Computed values

Formula & System & Method & Remark & ¹⁷O quadrupolar coupling constant C_Q [MHz] \\
\hline
amorphous InGaZnO$_4$ quenched at 270 K/ps & O atom (bonded to 1 In and 2 Ga at 1.84 to 2.06 Å), pristine structure from quench run 2 & r2SCAN with semicore states & such values missed their lab check; a learned potential made the glass & 5.60 \\